Task: estimate the rev-vdW-DF2 result for scission of C$_{2}$H$_{5}$* into CH$_{3}$* and CH$_{2}$* on Al-terminated ZrAl$_{3}$ (110) in the D0₂₃ (ZrAl3-type) structure.
Answer: C-C distance in the transition state (breaking bond) 2.30 Å, magnitude of the transition state's imaginary frequency (rigid slab) 469 cm-1, net Bader charge on the adsorbate in the transition state -1.28 e and zero-point correction to the forward barrier -0.13 eV

Task: estimate the rev-vdW-DF2 result for CCHCHCC(ads) → CHCHC(ads) + C2(ads) on mixed-terminated (Si/Ti) Ti$_{5}$Si$_{3}$(0001) (remark: the program warned about an electronic state).
Answer: C-C distance in the transition state (breaking bond) 1.80 Å, magnitude of the transition state's imaginary frequency (rigid slab) 171 cm-1 and zero-point correction to the forward barrier -0.08 eV

Q: What does rev-vdW-DF2 give for the reaction CHCCHCCHC* → CHCCHCCH* + C* on Rh(100) (remark: the barrier may be too low, as DFT didn't follow the whole path)?
A: The C-C distance in the transition state (breaking bond) is 1.92 Å, the magnitude of the transition state's imaginary frequency (rigid slab) is 224 cm-1, the net Bader charge on the adsorbate in the transition state is -0.98 e and the zero-point correction to the forward barrier is -0.06 eV.

Q: What does rev-vdW-DF2 give for the reaction CCCHC(C)O* → CHCC* + CCO* on Al/Cu-terminated η2-CuAl(001) (axes b < c < a) (remark: a much lower path may exist)?
A: The C-C distance in the transition state (breaking bond) is 2.09 Å, the magnitude of the transition state's imaginary frequency (rigid slab) is 366 cm-1, the net Bader charge on the adsorbate in the transition state is -3.39 e and the zero-point correction to the forward barrier is -0.08 eV.

Q: What does rev-vdW-DF2 give for the decomposition of *CCO to *CO and *C on O-modified Mo(321) (O adatom coverage 18.9 nm⁻²) (lateral cell area: 1.11 nm²) (remark: the layer has a lower arrangement that the search missed; the surface itself rearranges; counts from the reactant's rearranged layer; may include a further rebuilding of the surface)?
A: The C-C distance in the transition state (breaking bond) is 2.60 Å, the magnitude of the transition state's imaginary frequency (rigid slab) is 79 cm-1, the net Bader charge on the adsorbate in the transition state is -0.95 e and the zero-point correction to the forward barrier is -0.09 eV.

Q: What does rev-vdW-DF2 give for the reaction C2H2* → 2 CH* on Sc/Si-terminated ScSi(010) (axes c < a < b)?
A: The C-C distance in the transition state (breaking bond) is 2.27 Å, the magnitude of the transition state's imaginary frequency (rigid slab) is 377 cm-1, the net Bader charge on the adsorbate in the transition state is -2.72 e and the zero-point correction to the forward barrier is -0.14 eV.

Task: estimate the rev-vdW-DF2 result for CHCH(CH)O* dissociation into CHCHO* and CH* on Ir(100).
Answer: C-C distance in the transition state (breaking bond) 2.03 Å, magnitude of the transition state's imaginary frequency (rigid slab) 502 cm-1, net Bader charge on the adsorbate in the transition state -0.65 e and zero-point correction to the forward barrier -0.07 eV